CuGd2RbS4 in No. 63 by r2SCAN => rigidity modulus 32.8 GPa, modulus of elasticity 82.4 GPa, Poisson's ratio (μ) 0.25, density ρ 5.13 g cm⁻³, bulk modulus under hydrostatic loading 55.9 GPa, elastic anisotropy index Aᵁ 0.28